Computed values

* TiNbO4 (space group Cmmm): PBEsol+U DOS near E$_F$ (about ±0.2 eV) 0.515 states/eV per atom